an added fluorine atom in amorphous Ta36Si14N50 (in one cell, at the most stable site, with nearby atoms Ta 2.07, Ta 2.09, N 2.49 Å away) was studied in r2SCAN meta-GGA (remark: a learned potential made the glass), where its vibrational frequency ν_min of F (lowest of 3 modes, fixed host) equals 327 cm^-1, its intermediate of the three vibrational eigenfrequencies of the F atom in a static host equals 411 cm^-1 and its highest of the three F vibrational frequencies with host atoms fixed equals 432 cm^-1. atomic fluorine incorporated interstitially just below the Si-terminated (111) facet of C54 TiSi2 (axes a < b < c, the most weakly bound atom of an adsorbed layer of 4.4 F atoms/nm² (3 per cell), with the others left on the surface, most stable site up to 2.15 Å deep) was studied in rev-vdW-DF2 (remark: the clean surface is partly reconstructed), where its vibrational wavenumber of F in the frozen host (lowest of its three modes) equals 207 cm^-1, its F vib. freq. (fixed host, 2nd highest of 3 modes) equals 346 cm^-1 and its highest of the three vibrational frequencies of F (host atoms fixed) equals 446 cm^-1. Within rev-vdW-DF2, an interstitial F atom beneath the W(110) surface (the most weakly bound atom of an adsorbed layer of 5.3 F atoms/nm² (3 per cell), with the others left on the surface, most stable site up to 2.15 Å deep) is found to have a vibrational wavenumber of F in the frozen host (lowest of its three modes) of 168 cm^-1, a F vib. freq. (fixed host, 2nd highest of 3 modes) of 310 cm^-1 and a highest of the three vibrational frequencies of F (host atoms fixed) of 483 cm^-1. F incorporated interstitially just under the mixed Al–Sc termination of Al3Sc(111) (the most weakly bound atom of an adsorbed layer of 4.6 F atoms/nm² (4 per cell), with the others left on the surface, most stable site up to 2.15 Å deep) was studied in rev-vdW-DF2 (remark: metastable, as a structure with another adatom moved lies lower), where its vibrational wavenumber of F in the frozen host (lowest of its three modes) equals 174 cm^-1, its F vib. freq. (fixed host, 2nd highest of 3 modes) equals 268 cm^-1 and its highest of the three vibrational frequencies of F (host atoms fixed) equals 351 cm^-1. Within rev-vdW-DF2, the F/Mo(110) penetration TS (the most weakly bound atom of an adsorbed layer of 5.3 F atoms/nm² (3 per cell), with the others left on the surface, between its most stable site on the surface and that 2.15 to 4.3 Å deep) (remark: the saddle leads to a state with another adatom moved) is found to have a lower frequency of the two F modes orthogonal to the reaction coordinate in a rigid host of 506 cm^-1 and a ν⊥(F) (higher of two modes perpendicular to the path, fixed host) of 625 cm^-1. subsurface interstitial F under the Al-terminated γ-TiAl(110) surface (indices of the four-atom cell, 1.5 F atoms/nm², most stable site 2.15 to 5 Å deep) was studied in rev-vdW-DF2, where its vibrational wavenumber of F in the frozen host (lowest of its three modes) equals 294 cm^-1, its F vib. freq. (fixed host, 2nd highest of 3 modes) equals 330 cm^-1 and its highest of the three vibrational frequencies of F (host atoms fixed) equals 403 cm^-1. subsurface interstitial F under the Pt(111) surface (2.1 F atoms/nm², most stable site up to 2.15 Å deep) was studied in rev-vdW-DF2 (remark: metastable, as a structure with a displaced host atom lies lower), where its vibrational wavenumber of F in the frozen host (lowest of its three modes) equals 204 cm^-1, its F vib. freq. (fixed host, 2nd highest of 3 modes) equals 211 cm^-1 and its highest of the three vibrational frequencies of F (host atoms fixed) equals 364 cm^-1. an interstitial F atom beneath the Cu(111) surface (the most weakly bound atom of an adsorbed layer of 9.9 F atoms/nm² (5 per cell), with the others left on the surface, most stable site 2.15 to 4.3 Å deep) was studied in rev-vdW-DF2 (remark: a host atom moved far off its site; metastable, as a structure with a displaced host atom lies lower), where its vibrational wavenumber of F in the frozen host (lowest of its three modes) equals 173 cm^-1, its F vib. freq. (fixed host, 2nd highest of 3 modes) equals 204 cm^-1 and its highest of the three vibrational frequencies of F (host atoms fixed) equals 336 cm^-1.